First-principles data

Crystal & System & Theory & Remark & Result \\
\hline
clean (100) surface of TiN & (2,4-dimethylpentadienyl)(ethylcyclopentadienyl)ruthenium adsorbed on a full inhibitor layer of bis(dimethylamino)dimethylsilane (bound by SiMe2(NMe2)2 → SiC4H12N* + C2H6N*; 1.1 per nm²), 1.78 nm² cell, gas at 10 Pa & transition-state theory on r2SCAN+rVV10 & not checked against measurements; its electronic state is in doubt; with estimated vibrations & log10 of the equilibrium fractional coverage by the intact molecule at 250 °C, ignoring reactions -8.7 \\
acetic acid adsorbed on bare monoclinic HfO2(-111) & coverage 0.76 per nm², intact & ωB97M-V//r2SCAN+rVV10 & at best metastable, as a reacted form is lower in r2SCAN+rVV10 & adsorption energy (negative if bound) -1.80 eV \\